Calculated properties

Compound	System	Functional	Remark	Result
gas-phase abstraction Al(CH3CH(CH3)O)(CH3)2 + OH → Al(CH3CH(CH3)O)(CH2)(CH3) + H2O	-	PW6B95-D3(BJ)//ωB97X-D3(BJ)	-	ΔH_rxn at 298 K -73.8 kJ/mol
the gas-phase reaction CH3N(CH3)CHCH2 → CH3NCHCH2 + CH3	-	optB88-vdW//PBE0-D3(BJ)	-	enthalpy of reaction at 298 K 274.0 kJ/mol
gas-phase reaction ZnH(NMe2) → ZnH2 + MeN=CH2	-	PBE0-D3(BJ)	not checked against measurements	enthalpy of reaction at 298 K 115.6 kJ/mol; entropy of reaction at 298 K and 1 bar 138 J/(mol K)
gas-phase reaction Al(C2H5)2(MeCp) → AlH(C2H5)(MeCp) + C2H4	-	RPBE//PBE0-D3(BJ)	the same calculation in ωB97M-V missed its lab check	enthalpy of reaction at 298 K 80.3 kJ/mol
gas-phase reaction Hf(NMe2)3(NEtMe) → Hf(NHMe)(NMe2)3 + C2H4	-	r²SCAN-D4//PBE0-D3(BJ)	not checked against measurements	enthalpy of reaction at 298 K 90.6 kJ/mol
gas-phase reaction Al(Me-amd)(CH3)2 → Al(Me-amd) + C2H6	Me-amd: N,N'-dimethylacetamidinate	CCSD(T)//PBE0-D3(BJ)	not checked against measurements	enthalpy of reaction at 298 K 179.0 kJ/mol
ligand-exchange pathway from WCl₆ + AlI₃ to WCl₅I + AlClI₂ in the gas phase	-	PBE0-D3(BJ)//ωB97X-D3(BJ)	not checked against measurements	ΔH_rxn at 298 K 0.0 kJ/mol
gas-phase reaction (CH3)2NNH2 → N(CH3)2 + NH2	-	CCSD(T)//PBE0-D3(BJ)	not checked against measurements	enthalpy of reaction at 298 K 256.3 kJ/mol